Q: What does DFT-PBE give for KLaHf2O6 (space group Amm2) (started as Amm2)?
A: The hole mass (harmonic mean over directions) is 1.387 m_e.

Task: estimate the PBE+D3(BJ) result for ordered GaTe$_{0.5}$Se$_{0.5}$ (space group P3m1, No. 156).
Answer: hole mass (harmonic mean over directions) 0.128 m_e

Q: What does SCAN give for ordered WS$_{1.25}$Se$_{0.75}$ (space group Pm, No. 6) (+1% biaxial strain parallel to (001))?
A: The hole mass (harmonic mean over directions) is 0.707 m_e.

Task: estimate the DFT-PBEsol result for GeSi$_{2}$O$_{6}$ (space group C2, No. 5) (+1.2% uniaxial strain parallel to [001]) (remark: doubtful).
Answer: hole mass (harmonic mean over directions) 3.640 m_e

Q: What does rVV10 give for PaOBr$_{3}$ (space group C2/m, No. 12) (sheared by +3.6% between the [100] and [010] axes)?
A: The hole mass (harmonic mean over directions) is 1.985 m_e, the energy relative to the unstrained cell is 0.656 meV/atom and the shear stress is 0.196 GPa.

Q: What does DFT-PBEsol give for Rb2PbGeO4 (space group C2) (remark: doubtful)?
A: The hole mass (harmonic mean over directions) is 3.292 m_e.

Task: estimate the DFT (LDA) result for GeSi2 (space group P-3m1) (+2% biaxial strain in the (0001) plane, other dimensions held).
Answer: hole mass (harmonic mean over directions) 0.216 m_e, energy relative to the unstrained cell 11.15 meV/atom and mean in-plane stress, positive in tension 4.215 GPa

Task: estimate the DFT-PBEsol result for LuAlP2 (space group P3m1).
Answer: hole mass (harmonic mean over directions) 1.476 m_e, shear modulus (Hill average) 11.18 GPa, Young's modulus (Hill average) 31.81 GPa, elastic constant C11 93.87 GPa and elastic constant C12 49.96 GPa

Task: estimate the DFT-PBEsol result for CdSiCS (space group P3m1, No. 156) (-0.5% uniaxial strain parallel to [0001]).
Answer: hole mass (harmonic mean over directions) 0.460 m_e, energy relative to the unstrained cell 0.398 meV/atom and uniaxial stress, positive in tension -1.517 GPa

Q: What does DFT-PBE give for CdMg$_{5}$O$_{6}$ (space group C2/m, No. 12) (+0.75% biaxial strain parallel to (001))?
A: The hole mass (harmonic mean over directions) is 1.320 m_e.

Q: What does DFT-r2SCAN give for antifluorite SnMg$_{2}$ (under an applied pressure of 3 GPa) (remark: doubtful: the gap is so narrow that the bands may be inverted)?
A: The hole mass (harmonic mean over directions) is 0.194 m_e.
Experiment gives SnMg2 (CaF2 type, Fm-3m) at ambient pressure a hole mass of 1.3 m_e (single value for the two degenerate upper valence bands).

Task: estimate the revTPSS result for FeNa$_{2}$O$_{3}$ (space group Cmc2$_{1}$, No. 36) (+0.5% biaxial strain parallel to (001)).
Answer: hole mass (harmonic mean over directions) 1.958 m_e and largest spin moment on one atom 2.746 μB

Q: What does DFT-PBEsol give for Li2MoO4 (space group Fd-3m) (remark: doubtful)?
A: The hole mass (harmonic mean over directions) is 1.864 m_e.

Task: estimate the DFT-PBEsol result for CdP$_{2}$ (space group I4$_{1}$22, No. 98) (sheared by +1.5% between the [110] and [001] axes).
Answer: hole mass (harmonic mean over directions) 0.663 m_e, energy relative to the unstrained cell 0.641 meV/atom and shear stress 0.631 GPa

Task: estimate the DFT-PBEsol result for Hf$_{2}$MgO$_{5}$ (space group Cmcm, No. 63) (+1.5% uniaxial strain parallel to [001]) (remark: doubtful).
Answer: hole mass (harmonic mean over directions) 1.051 m_e

Q: What does PW91 give for Cu$_{3}$TeS$_{3}$Cl (space group R3m, No. 160) (-0.5% biaxial strain parallel to (11$\bar{2}$0)) (remark: doubtful)?
A: The hole mass (harmonic mean over directions) is 0.912 m_e.

Q: What does DFT-r2SCAN give for ordered Ge$_{0.5}$Si$_{0.5}$O$_{2}$ (space group P2$_{1}$/c, No. 14)?
A: The hole mass (harmonic mean over directions) is 1.282 m_e.

Q: What does AM05 give for CSi$_{2}$O$_{6}$ (space group C222, No. 21) (remark: doubtful)?
A: The hole mass (harmonic mean over directions) is 2.442 m_e.

Task: estimate the DFT-PBEsol result for α-TeO$_{2}$ (space group P4$_{1}$2$_{1}$2, No. 92) (remark: doubtful).
Answer: hole mass (harmonic mean over directions) 1.825 m_e

Task: estimate the DFT-PBE result for wurtzite AlN (space group P63mc).
Answer: hole mass (harmonic mean over directions) 0.651 m_e

Task: estimate the DFT-PBEsol result for CdZnS2 (space group Cm) (+3.6% shear strain between [100] and [010]).
Answer: hole mass (harmonic mean over directions) 0.384 m_e, energy relative to the unstrained cell 1.847 meV/atom and shear stress 0.745 GPa

Q: What does rVV10 give for LaYO3 (space group P-3m1) (+3% biaxial strain in the (0001) plane) (remark: doubtful)?
A: The hole mass (harmonic mean over directions) is 2.595 m_e.

Task: estimate the DFT-PBEsol result for Ti$_{3}$SrBa$_{2}$O$_{9}$ (space group Cmmm, No. 65) (under an applied pressure of 10 GPa) (remark: doubtful).
Answer: hole mass (harmonic mean over directions) 1.091 m_e

Task: estimate the DFT-PBEsol result for Au$_{2}$NaKRb$_{4}$O$_{2}$ (space group P4/mmm, No. 123) (-1.5% biaxial strain parallel to (001)) (remark: doubtful: the gap is so narrow that the bands may be inverted).
Answer: hole mass (harmonic mean over directions) 1.366 m_e

Task: estimate the DFT-PBE result for Zn$_{4}$Be$_{4}$S$_{7}$Se (space group P3m1, No. 156).
Answer: hole mass (harmonic mean over directions) 0.432 m_e

Task: estimate the DFT-PBE result for AlGa$_{3}$P$_{3}$As (space group Cm, No. 8) (ε$_{biax}$ = +3% in the (001) plane, all other strains zero).
Answer: hole mass (harmonic mean over directions) 0.169 m_e, energy relative to the unstrained cell 19.46 meV/atom and mean in-plane stress, positive in tension 4.654 GPa

Task: estimate the DFT-r2SCAN result for rhodochrosite (MnCO3) (space group R-3c) (-1.5% biaxial strain in the (10-10) plane, other dimensions held) (remark: doubtful).
Answer: hole mass (harmonic mean over directions) 3.603 m_e

Q: What does DFT-PBEsol give for TiSc$_{2}$SrO$_{6}$ (space group R32, No. 155) (remark: doubtful)?
A: The hole mass (harmonic mean over directions) is 1.566 m_e.

Task: estimate the DFT-r2SCAN result for Ti$_{2}$SrBaO$_{6}$ (space group Amm2, No. 38) (lattice fixed to that of BaSrZr$_{2}$O$_{6}$).
Answer: hole mass (harmonic mean over directions) 1.458 m_e

Q: What does LDA+U give for SnTiPbSrO$_{6}$ (space group Pmmm, No. 47)?
A: The hole mass (harmonic mean over directions) is 0.589 m_e.

Q: What does PBE+D3(BJ) give for W2S3Te (space group Pmn21)?
A: The hole mass (harmonic mean over directions) is 0.825 m_e, the shear modulus (Hill average) is 45.47 GPa, the Young's modulus (Hill average) is 108.6 GPa and the Poisson's ratio (Hill average) is 0.194.

Task: estimate the DFT-r2SCAN result for ZrHfCaBaO$_{6}$ (space group I$\bar{4}$, No. 82) (+0.5% biaxial strain parallel to (100)) (remark: doubtful).
Answer: hole mass (harmonic mean over directions) 1.370 m_e